With r2SCAN, we obtain for Mo5Sn (Cmmm) a formation enthalpy of 0.2 eV per atom.